otherwise passivated Si(110):H surface, reaction GeCl3* + H* → GeCl2* + HCl(g) (elimination from an adsorbed fragment; the group's Cl leaves with the other site's H, and its Ge atom bonds to that site) at two bonded surface atoms (Ge-GeCl3 and Ge-H), 1.25 nm² cell by r2SCAN+rVV10 => change in outward dipole moment per cell from the pre-reaction to the post-reaction surface (any gaseous product removed) 0.09 e Å
amorphous SiO2 with 1.4 free OH per nm², etch step (*O)2SiF2 + Cl2(g) → (*O)SiClF2 + *OCl (Cl2 breaking the Si-O back bond; once the site has reacted with 1 HF), at the Si that starts bonded to F at 1.58, F at 1.58, O at 1.59 and O at 1.61 Å, whose 1.61 Å bond breaks, 1.45 nm² cell by r2SCAN+rVV10 (remark: one patch of a glass that a learned potential made; one site of one small amorphous model; other bonds change too; the surface is metastable, as it has a lower form) => Δμ_⊥ per cell (initial surface → TS, outward positive) -0.01 e Å, outward dipole moment of the cell with the products adsorbed, relative to the unreacted surface -0.17 e Å